When Ni₂PdSi₆ in I4/mmm, tetragonal is calculated with MACE-MPA-0 (machine-learned potential) (remark: without LO-TO splitting), the top optical phonon is 321 cm-1.
We ran CHGNet 0.3.0 (machine-learned potential) on Ta₂W₅ in C2/m, monoclinic (+3% biaxial strain in the (001) plane) and found that its energy relative to the unstrained cell is 15.60 meV/atom and its mean in-plane stress, positive in tension is 5.102 GPa.
When HfRh5 in Cmmm is calculated with LAK, the density of states within about 0.2 eV of the Fermi level is 1.009 states/eV per atom.
When Pt₃V₂Zn in P4/mmm, tetragonal is calculated with WC (remark: doubtful: it includes the strain energy of another functional's geometry), the energy of formation is -0.6 eV/atom.
We ran DFT-r2SCAN on La2CuN3 in Immm (+2.4% biaxial strain in the (100) plane, other dimensions held) (remark: doubtful) and found that its net moment is 0.1 μB/atom.
When Ba₂Ni₃Pt in R-3m, rhombohedral (-2% uniaxial strain along [0001]) is calculated with DFT-r2SCAN, the density of states within about 0.2 eV of the Fermi level is 0.428 states/eV per atom, the energy relative to the unstrained cell is 1.737 meV/atom and the uniaxial stress, positive in tension is -1.559 GPa.
We ran DFT-HSE06 on CuNiPt₂ in P-1, triclinic (remark: doubtful) and found that its volume is 14 Å³/atom.
We ran DFT-r2SCAN on IrO₄Pb₂ in P4/mmm, tetragonal (remark: doubtful: a missing or small moment may come from starting with too little spin, or none) and found that its density is 9.714 g/cm³, its mean distance to the nearest neighbour is 2.134 Å, its lattice constant a is 5.957 Å, its lattice constant c is 3.230 Å and its mean distance from the Pb site to its 8 nearest neighbours is 2.661 Å.